Computed values

1. β-Si$_3$N$_4$(0001) with mixed OH/NH termination (6.0 and 6.0 groups per nm², respectively), reaction O-H* + HfCl4 → O-HfCl3* + HCl at a full inhibitor layer of (dimethylamino)trimethylsilane (bound by SiMe3(NMe2) + H* → SiC3H9* + C2H7N; 2.0 per nm²), 1.50 nm² cell, gas at 10 Pa: transition-state theory on ωB97M-V//r²SCAN+rVV10 (remark: not checked against measurements; from a constrained structure, not a true saddle; the slab has a lower form; with estimated vibrations) log10 of the net rate per site in s⁻¹, ignoring competing reactions (150 °C) -10.2, log10 of the net rate per site in s⁻¹, ignoring competing reactions (250 °C) -8.5, log10 of the net rate per site in s⁻¹, ignoring competing reactions (350 °C) -7.3
2. monoclinic (P21/c) Hf0.75Zr0.25O2 with Al on 12.5% of the cation sites and compensating vacancies on 3.12% of the O sites, stress-free, one quasi-random Hf21Zr7Al4O62 cell: DFT (LDA) (remark: not checked against measurements) shortest edge of the pseudocubic cell 5.046 Å, middle edge of the pseudocubic cell 5.065 Å, longest edge of the pseudocubic cell 5.241 Å
3. hydroxylated m-HfO$_2$(-111) with terminal and bridging OH coverages of 2.3 and 2.3 nm⁻², surface Hf atom (bonded to 6 O, and to Br of the adsorbate; 1.8 Å below the adsorbate-free surface's top heavy atom) beside the adsorbed product of the step O-H* + O-HfBr3* → (O)2HfBr2* + HBr (earlier: HfBr4 binds at O-H and loses Br as HBr), coverage 0.76 per nm²: r²SCAN ΔSCF on r²SCAN+rVV10 geometries (remark: its lab check passed, but had no case like this; the product may have lower forms; less sure for a transition metal in a compound) core-level Hf 4f7/2 binding-energy shift (relative to the substrate's own line) 0.09 eV, initial-state part of the Hf 4f7/2 shift (relative to the substrate's own line) 0.10 eV, final-state (screening) part of the Hf 4f7/2 shift (relative to the substrate's own line) -0.01 eV
4. amorphous mixed oxide of indium, gallium and zinc in the atomic proportions 5:1:3, O atom (bonded to 1 In, 1 Ga and 2 Zn at 1.93 to 2.21 Å), defect-free, quenched sample 3: DFT-r2SCAN (remark: such values missed their lab check; a learned potential made the glass) quadrupole coupling C_Q of ¹⁷O 1.98 MHz, field-gradient asymmetry η 0.80
5. dissociation of AsOF⁻ into AsF⁻ and O in the gas phase: ωB97M-V//ωB97X-D3(BJ) (remark: not checked against measurements) dissociation energy at 0 K 5.73 eV
6. gaseous N,N'-dimethylacetamidine (HMe-amd), N atom (bonded to H and 2 C), isolated molecule: r²SCAN ΔSCF on r²SCAN+rVV10 geometries core-level N 1s binding energy (from the vacuum level, calibrated to one measured line) 405.14 eV, core-level N 1s binding-energy shift (relative to N bonded to 3 H in gaseous NH3) -0.38 eV, initial-state part of the N 1s shift (relative to N bonded to 3 H in gaseous NH3) 0.97 eV, final-state (screening) part of the N 1s shift (relative to N bonded to 3 H in gaseous NH3) -1.35 eV
7. Cs adatom on free-standing monolayer 2H-WS$_2$: DFT-HSE06 (remark: a further charge may be stable) most stable charge with Fermi level in mid gap 1 e, highest stable charge 1 e, lowest stable charge 0.00 e
8. bare Mo(110), reaction MoCl5 → MoCl4* + Cl* at a full inhibitor layer of imidazole (bound by imidazole → C3H3N2* + ½ H2; 5.9 per nm²), less one molecule per cell,, 1.54 nm² cell: optB88-vdW//r²SCAN+rVV10 (remark: not checked against measurements) reaction energy (from the separated reactants to the adsorbed products) -3.53 eV
9. the reaction SiBr2I* → SiBr2* + I* on Si-terminated C49-TiSi2(021) (axes a < c < b): harmonic transition-state theory on optB88-vdW//rev-vdW-DF2 (remark: the same calculation in rev-vdW-DF2 missed its lab check on barriers; the surface itself rearranges; a bond is so stretched that an adsorbate may be little more than its pieces; a lower path, on which other bonds change too, may exist; the barrier may be far too high, as the path may not begin at the reactant's lowest pose) log10 of the forward rate constant in s⁻¹ (200 °C) 8.5, log10 of the forward rate constant in s⁻¹ (300 °C) 9.3, log10 of the forward rate constant in s⁻¹ (400 °C) 9.9
10. HF-assisted hydrolysis of the Si–Cl bond in SiCl$_2$(OH)-Cl in aqueous solution, 3 further explicit waters, etchant at 1 mol/L, associative path: LC-ωPBE-D3(BJ)/SMD//B3LYP-D4 (remark: this method missed its lab check) Gibbs energy of the product complex relative to the separated reactants (25 °C) -13.2 kJ/mol
11. dissociative attachment of an electron to an isolated Si(OH) molecule yielding OH⁻ and atomic Si: CCSD(T)//ωB97X-D3(BJ) (remark: not checked against measurements) thermochemical threshold energy at 0 K 3.24 eV
12. gaseous MoCl5(AsH3), name: (arsine)pentachloromolybdenum: ωB97X-D3(BJ) largest Cl-Mo-Cl angle 158 degrees
13. clean Ru(0001) surface, (cyclopentadienyl)trimethoxohafnium adsorbed on a full inhibitor layer of aniline (bound by aniline → C6H6N* + ½ H2; 1.9 per nm²), less one molecule per cell,, 1.57 nm² cell: optB88-vdW//r²SCAN+rVV10 (remark: not checked against measurements) molecular adsorption energy (negative if bound) -1.54 eV
14. first intermediate in the aqueous cleavage of the Ga-O bond of Ga(OH)2(H2O)-OGa(OH)2(H2O) (a cluster model of Ga2O3) by oxalic acid, 3 further explicit waters, etchant at 1 mol/L, a path on which the metal first binds the new group; at this point: with the bond whole and a new group other than water on the metal: ωB97M-V/SMD//B3LYP-D4 Ga-O Wiberg bond order (bond to the leaving group) 0.46, intrinsic atomic orbital charge on the central Ga 1.34 e, intrinsic atomic orbital charge on the leaving O -0.83 e
15. gas-phase dissociative electron capture by Mo(allyl) producing allyl⁻ and a free Mo atom: ωB97M-V//ωB97X-D3(BJ) (remark: not checked against measurements) thermochemical threshold energy at 0 K 1.28 eV
16. bare TiN(100) surface, reaction Mo(PhEt)2 → Mo(PhEt)* + PhEt* (Mo(PhEt)2 = bis(ethylbenzene)molybdenum) at a full inhibitor layer of butylphosphonic acid (bound by BuPO3H2 → PC4H10O3* + ½ H2; 5.6 per nm²), less one molecule per cell,, 1.78 nm² cell, gas at 10 Pa: transition-state theory on rev-vdW-DF2//r²SCAN+rVV10 (remark: not checked against measurements; a structure isn't fully relaxed; a surface atom is drawn up, over an unknown barrier; from a constrained structure, not a true saddle; its electronic state is in doubt; the top may be a constrained point on the way into the layer; with estimated vibrations) log10 of the rate constant of the reaction from the adsorbed state in s⁻¹ (250 °C) -68.3
17. cyclo[C(CH2CH3)CH2CH2CH2CH] adsorbed on Si-terminated IrSi(011) (axes b < a < c): rev-vdW-DF2 (remark: this method missed its lab check) adsorption energy (negative if bound) -1.24 eV, formation energy (against CH4(g) and H2(g)) 4.64 eV
18. a-InGaZnO$_4$ (low density, 5.53 g/cc), O atom (bonded to 1 In, 1 Ga and 1 Zn; 2.73 Å from the defect) at an O vacancy holding one H (charge +1; as H on metal; the missing O was bonded to 3 In and 1 Ga; nearest metals Ga at 1.9 Å, In at 2.2 Å, In at 2.4 Å, In at 2.6 Å and Zn at 3.3 Å): DFT-r2SCAN (remark: not checked against measurements; a learned potential made the glass; includes a lasting rearrangement of the glass; without the cell's charged background, about 0.2 eV higher per unit of positive charge; with the core hole its sign may differ) initial-state O 1s binding-energy shift (relative to its element's mean in the defect-free film) -0.30 eV, initial-state O 1s binding-energy shift (relative to the same atom without the defect) 0.13 eV
19. bare (0001)-oriented α-Al$_2$O$_3$ substrate, ordered monolayer of the thiol C6HF5S (R-SH → RS* + H*, R = pentafluorophenyl, H* on a surface anion): BEEF-vdW on rev-vdW-DF2 geometries (remark: this kind of calculation missed its lab check; at one density or more, a surface atom has sunk, which raises the work function, and another form may be as low) packing density with the lowest energy per molecule (out of 2.04, 2.56 and 3.41) 2.04 molecules/nm²
20. gas-phase abstraction CuCl + H → Cu + HCl: PBE0-D3(BJ)//ωB97X-D3(BJ) (remark: the same calculation in ωB97M-V missed its lab check on activation energies) activation enthalpy at 298 K (from separated reactants, doublet path) -48.2 kJ/mol
21. amorphous Ga-Zn mixed oxide with a molar Ga-to-Zn ratio of 1:2, O atom (bonded to 2 Ga and 2 Zn; 3.85 Å from the defect) at interstitial H (charge -1; as a hydroxyl; nearest metals Zn at 2.3 Å, Zn at 2.4 Å, Ga at 2.6 Å, Ga at 2.6 Å and Ga at 2.9 Å): DFT-r2SCAN (remark: not checked against measurements; a learned potential made the glass; metals trap two of the electrons, and in HSE06 such forms are almost never as stable as charge +1; without the cell's charged background, about 0.2 eV higher per unit of positive charge; with the core hole its sign may differ) initial-state O 1s binding-energy shift (relative to its element's mean in the defect-free film) 0.26 eV, initial-state O 1s binding-energy shift (relative to the same atom without the defect) 0.01 eV
22. the reaction CH3O* → CH3* + O* on Al-terminated Al3Ta(110): harmonic transition-state theory on optB88-vdW//rev-vdW-DF2 (remark: the same calculation in rev-vdW-DF2 missed its lab check on barriers; a structure isn't fully relaxed) log10 of the forward rate constant in s⁻¹ (200 °C) -0.4, log10 of the forward rate constant in s⁻¹ (300 °C) 2.1, log10 of the forward rate constant in s⁻¹ (400 °C) 3.9, log10 of the backward rate constant in s⁻¹ (300 °C, per site at unit coverages) -6.9
23. amorphous mixed oxide of indium, gallium and zinc in the atomic proportions 1:2:1, O atom (bonded to 1 In, 1 Ga and 1 Zn; 2.58 Å from the defect) at an O vacancy (charge 0; the missing O was bonded to 1 In and 2 Ga; nearest metals In at 1.6 Å, Ga at 1.7 Å, Ga at 2.9 Å, In at 3.1 Å and Zn at 3.4 Å): HSE06 on r²SCAN geometries (remark: such values missed their lab check; a learned potential made the glass; includes a lasting rearrangement of the glass) quadrupole coupling C_Q of ¹⁷O 6.01 MHz
24. La$_2$O$_3$ (lanthanum oxide) (P-3m1), A-type structure, in shear on (0001) along [-12-10], other stresses relaxed: DFT-r2SCAN (remark: the structure may change to another form before the highest stress; the indices depend on the axes' setting, which may be turned 180° about c from the usual one) stiffness of the softest long-wavelength acoustic wave (at 38.5% shear strain) 6.2 GPa
25. SrPd2Sb2 (P4/nmm), r2SCAN structure: LAK product ρλ of resistivity and mean free path (constant mean free path, along a) 14.3 ×10⁻¹⁶ Ω m², product ρλ of resistivity and mean free path (constant mean free path, along c) 43.4 ×10⁻¹⁶ Ω m², product ρλ of resistivity and mean free path (constant mean free path, from the conductivity's mean over directions) 18.4 ×10⁻¹⁶ Ω m²
26. reaction [VO(OH)$_3$](aq) ⇌ [VO$_2$(OH)$_2$]⁻(aq) + H⁺(aq): PBE0-D3(BJ)/SMD//B3LYP-D4 with 12 explicit outer waters (remark: the same calculation in ωB97M-V/SMD missed its lab check; the method's mean absolute error on like measurements is 2.2 log units) pKa at 25 °C 1.5
27. the gas-phase dissociation InCpCl2⁻ (rearranged) → InCpCl + Cl⁻: ωB97M-V//ωB97X-D3(BJ) (remark: not checked against measurements) dissociation energy at 0 K 2.08 eV
28. MoNF* → MoN* + F* on the Mo/N-terminated β-Mo$_2$N(001) surface: harmonic transition-state theory on r²SCAN+rVV10//rev-vdW-DF2 (remark: the same calculation in rev-vdW-DF2 missed its lab check on barriers) log10 of the forward rate constant in s⁻¹ (200 °C) -0.7, log10 of the forward rate constant in s⁻¹ (300 °C) 1.7, log10 of the forward rate constant in s⁻¹ (400 °C) 3.4, log10 of the backward rate constant in s⁻¹ (300 °C, per site at unit coverages) 8.3
29. Th3P4-type hafnium(IV) nitride: RPBE//rev-vdW-DF2 (remark: not checked against measurements) harmonic enthalpy of formation at 298 K (from solid Hf and N2 gas at 1 bar) -1.304 eV/atom
30. the reaction Al(hfac)(CH3)* → Al(CH3)* + hfac* on Rh(111), hfac: hexafluoroacetylacetonate: rev-vdW-DF2 (remark: this method missed its lab check) activation barrier from the adsorbed reactant 1.24 eV
31. gas-phase reaction SiCl3(O2CH) → SiHCl3 + CO2: transition-state theory on r²SCAN-D4//PBE0-D3(BJ) (remark: not checked against measurements) log10 of the high-pressure rate constant in s⁻¹ (200 °C) -11.0, log10 of the high-pressure rate constant in s⁻¹ (300 °C) -6.8, log10 of the high-pressure rate constant in s⁻¹ (400 °C) -3.9
32. PtLu (Pnma), r2SCAN structure, axes b < c < a: r²SCAN + Boltzmann transport with a constant relaxation time (remark: this method missed its lab check on Hall coefficients for a constant mean free path; a component's sign depends on the scattering that is assumed) ordinary weak-field Hall coefficient at 295 K (negative if electron-like) (field along a) 0.655 ×10⁻¹⁰ m³/C, ordinary weak-field Hall coefficient at 295 K (negative if electron-like) (field along b) 1.15 ×10⁻¹⁰ m³/C, ordinary weak-field Hall coefficient at 295 K (negative if electron-like) (field along c) 1.60 ×10⁻¹⁰ m³/C, ordinary weak-field Hall coefficient at 295 K (negative if electron-like) (averaged over directions) 1.14 ×10⁻¹⁰ m³/C